DFT results

BaMg₂P₂ (space group P3̄m1) was studied in WC, where its m_h* (harmonic average over directions) equals 0.325 mₑ.
Within DFT (PBE), SrNdZnTaO₆ (space group F4̄3m) (remark: not the ground state) is found to have a net spin moment of 0.3 Bohr magnetons per atom.
Within AM05, Bi2O2Se (space group I4/mmm) is found to have a calculated energy gap of 0.4 eV.
Within DFT (PBE), PbZrNAs (space group P3m1) is found to have an average volume per atom of 23 A^3/atom.
HfMoN₂ (space group P3̄m1) was studied in DFT (PBE), where its average band velocity magnitude at E_F equals 3.783 10⁵ m/s.
ordered Sn₀.₂₅Ge₀.₂₅Si₀.₅O₂ (space group P3) (+0.8% equibiaxial strain in (0001)) was studied in r2SCAN meta-GGA, where its a-axis lattice constant equals 5.234 Å, its c-axis length equals 9.130 Å, its D_calc equals 2.879 g/cm3, its mean NN distance equals 1.648 Å, its shortest Ge–neighbor distance in the first coordination shell equals 1.719 Å and its longest Ge bond length in the first coordination shell equals 1.734 Å.
LaLiGa₃ (space group I4̄m2) was studied in DFT-LDA, where its calculated energy gap equals 0.0 eV.
Y₂MnCoO₆ (space group P6̄m2) (+2% equibiaxial strain in (112̄0)) was studied in DFT (PBEsol) (remark: not the ground state), where its density of states within about 0.2 eV of the Fermi energy equals 0.421 states/eV per atom, its spin polarization P close to the Fermi level equals -68.80 %, its maximum atom-resolved spin moment equals 3.042 μ_B, its total energy per atom referenced to zero strain equals 7.690 meV per atom and its average of the two in-plane principal stresses (tension taken as positive) equals 5.134 GPa.
ordered Ba₀.₅Ca₀.₅HfO₃ (space group I4̄2m) was studied in r2SCAN meta-GGA, where its calculated minimum vertical band gap equals 4.705 eV.
InC (space group Fm3̄m) was studied in PET-MAD-S 1.6 (machine-learned potential), where its incompressibility equals 141 GPa.
ordered W₀.₅Mo₀.₅Te₂ (space group P3̄m1) was studied in r2SCAN+rVV10, where its calculated energy gap equals 0.8 eV.
Ruddlesden–Popper K₂NiF₄ (under +4.5% shear between [100] and [001]) was studied in DFT (PBE), where its calculated energy gap equals 1.7 eV.